Computed values

Calculations on a Pca2_1 ZrO2 (010) slab in vacuum (6 cation layers) (P along c, 2×1 supercell, clean faces, 1 Ge_Zr per 54 Å² cell, dopants in the subsurface cation layer) with r²SCAN+rVV10 (remark: not checked against measurements) yield a mean effective coordination number of Ge of 5.9, a mean bond length of Ge of 1.910 Å, a mean Bader charge of Ge of 2.52 e and a mean change in the bond vectors far from the dopants of 0.02 Å.